Simulation summary

We ran r²SCAN on monoclinic Mn3Al4Si2 in C2 and found that its mean net atomic charge of Mn from Bader analysis is -0.98 e, its mean net atomic charge of Al from Bader analysis is 1.28 e and its mean net atomic charge of Si from Bader analysis is -1.10 e.

We ran r2SCAN+U on monoclinic CeMo2SbO9 in C2/c and found that its mean net atomic charge of Ce from Bader analysis is 2.32 e, its mean net atomic charge of Mo from Bader analysis is 2.78 e, its mean net atomic charge of Sb from Bader analysis is 2.02 e and its mean net atomic charge of O from Bader analysis is -1.10 e.

When La2TaIr3 in R-3m is calculated with r²SCAN, the mean net atomic charge of La from Bader analysis is 1.41 e, the mean net atomic charge of Ta from Bader analysis is 1.07 e and the mean net atomic charge of Ir from Bader analysis is -1.30 e.

We ran r²SCAN on tetragonal Gd2Pt4ZnSi3 in P-4m2 and found that its mean net atomic charge of Gd from Bader analysis is 1.72 e, its mean net atomic charge of Pt from Bader analysis is -1.60 e, its mean net atomic charge of Zn from Bader analysis is 0.38 e and its mean net atomic charge of Si from Bader analysis is 0.86 e.

When tetragonal Ba2IrGaN in P4/mmm is calculated with r2SCAN+rVV10, the mean net atomic charge of Ba from Bader analysis is 1.20 e, the mean net atomic charge of Ir from Bader analysis is -0.27 e, the mean net atomic charge of Ga from Bader analysis is -0.88 e and the mean net atomic charge of N from Bader analysis is -1.26 e.

When monoclinic Ca3PaPu2N6 in C2/m is calculated with r²SCAN, the mean net atomic charge of Ca from Bader analysis is 1.45 e, the mean net atomic charge of Pa from Bader analysis is 2.44 e, the mean net atomic charge of Pu from Bader analysis is 1.91 e and the mean net atomic charge of N from Bader analysis is -1.77 e.

When Pu2N2F in C2/m is calculated with r²SCAN, the mean net atomic charge of Pu from Bader analysis is 2.00 e, the mean net atomic charge of N from Bader analysis is -1.57 e and the mean net atomic charge of F from Bader analysis is -0.86 e.

When monoclinic V2Cl3F in C2/m is calculated with r2SCAN+U+rVV10, the mean net atomic charge of V from Bader analysis is 1.48 e, the mean net atomic charge of Cl from Bader analysis is -0.72 e and the mean net atomic charge of F from Bader analysis is -0.81 e.

When orthorhombic CsLiPu2S4 in Cmcm is calculated with r2SCAN+rVV10, the mean net atomic charge of Cs from Bader analysis is 0.79 e, the mean net atomic charge of Li from Bader analysis is 0.87 e, the mean net atomic charge of Pu from Bader analysis is 1.82 e and the mean net atomic charge of S from Bader analysis is -1.32 e.

When monoclinic Sn6SeS5 in C2/m is calculated with r2SCAN+rVV10, the mean net atomic charge of Sn from Bader analysis is 1.03 e, the mean net atomic charge of Se from Bader analysis is -0.92 e and the mean net atomic charge of S from Bader analysis is -1.05 e.

We ran r²SCAN on hexagonal LuTc2 in P63/mmc and found that its mean net atomic charge of Lu from Bader analysis is 1.51 e and its mean net atomic charge of Tc from Bader analysis is -0.75 e.

We ran r²SCAN on orthorhombic Ta2NbWCo2 in Fmm2 and found that its mean net atomic charge of Ta from Bader analysis is 0.76 e, its mean net atomic charge of Nb from Bader analysis is 0.93 e, its mean net atomic charge of W from Bader analysis is -0.17 e and its mean net atomic charge of Co from Bader analysis is -1.14 e.

We ran r²SCAN on tetragonal Ta2VW5 in I4/mmm and found that its mean net atomic charge of Ta from Bader analysis is 0.70 e, its mean net atomic charge of V from Bader analysis is 0.85 e and its mean net atomic charge of W from Bader analysis is -0.45 e.

When orthorhombic InSiP3 in Pnma is calculated with r²SCAN, the mean net atomic charge of In from Bader analysis is 1.08 e, the mean net atomic charge of Si from Bader analysis is 2.06 e and the mean net atomic charge of P from Bader analysis is -1.04 e.

We ran r²SCAN on monoclinic Ag2SeCl in P21/c and found that its mean net atomic charge of Ag from Bader analysis is 0.44 e, its mean net atomic charge of Se from Bader analysis is -0.29 e and its mean net atomic charge of Cl from Bader analysis is -0.60 e.

When tetragonal ZrNi4P2 in P42/mnm is calculated with r²SCAN, the mean net atomic charge of Zr from Bader analysis is 1.75 e, the mean net atomic charge of Ni from Bader analysis is -0.02 e and the mean net atomic charge of P from Bader analysis is -0.83 e.